DFT results

AgGeSiTe4 in Pbcm, orthorhombic by r2SCAN+rVV10 => calculated least direct gap 0.41 eV